r2SCAN+rVV10 predicts that HCl adsorbed on bare Al(111) (coverage 0.91 per nm², intact) (remark: at best metastable, as a reacted form is lower in r2SCAN+rVV10) has a shortest nonbonded distance from adsorbate H to surface Al of 2.92 Å and a largest change in Cl-H bond length on adsorption of 0.021 Å.